Q: What does PBEsol give for Fe substituting for Pd (Fe_Pd) (site 3 of 3) in trigonal CuPd2Y3 (P-3m1) (1 in every 12 substituted)?
A: The N(E) within ~0.4 eV of E_F is 0.698 states/eV per atom, the spin polarization near E_F is -2.67 %, the total spin moment m_s of the cell is 0.526 Bohr magnetons and the maximum site-projected spin moment is 0.796 Bohr magnetons.